Computed values

Q: What does DFT (r2SCAN) give for TiSnO$_4$ [Cm, #8]?
A: The conduction-band effective mass 27° off the bc-plane normal is 1.1 m₀, the effective electron mass at 27° to the c direction is 1.7 m₀ and the electron effective mass m$_e$* along the b direction is 2.0 m₀.

Q: What does DFT (r2SCAN) give for Pd8Au2Al [C2/m]?
A: The Pd–Al nearest-neighbor distance is 2.69 Å, the nearest-neighbour spacing d(Pd–Pd) is 2.69 Å and the Pd–Au nearest-neighbor distance is 2.77 Å.

Task: estimate the DFT (r2SCAN) result for LiCeCuS3 [P21/m].
Answer: electron effective mass m$_e$* along the b direction 16 m₀

Q: What does r2SCAN+U give for Ba$_2$FeWO$_6$ [Immm, #71]?
A: The T$_N$ is 11 K, the MFA critical temperature T$_c$ is 22 K and the Θ$_{CW}$ is -28 K.
Experiment gives Ba2FeWO6 (double perovskite, Fm-3m) a Néel temperature of 20 K (polycrystal, neutron powder diffraction).

Q: What does r2SCAN+U+rVV10 give for Fe$_7$Sb$_{10}$O$_{18}$Cl$_8$ [P$\bar{1}$, #2]?
A: The E$_{VBM}$ − E$_{VBM}$(opposite spin) is 0.31 eV and the width of the fully spin-polarized energy window above the CBM is 0.08 eV.

Task: estimate the r2SCAN+rVV10 result for (SOF$_3$)(AsF$_6$) [Pnma, #62].
Answer: E above hull 24 meV per atom, E$_{coh}$ 3.43 eV per atom and D$_{calc}$ 3.09 g/cm^3

Task: estimate the DFT (r2SCAN) result for ordered Ba$_{0.75}$Ca$_{0.25}$Ag [P4/mmm, #123].
Answer: electric field gradient V$_{zz}$ at Ca 2.99 ×10²¹ V/m², quadrupole asymmetry parameter for calcium 0.00, modulus of the calcium nuclear quadrupole coupling e²Qq/h 2.95 MHz and max. NQR freq. (Ca) 0.632 MHz

Q: What does DFT (r2SCAN) give for K$_2$NHS$_2$O$_7$ [P2$_1$/c, #14]?
A: The electron band mass is 1.30 m₀.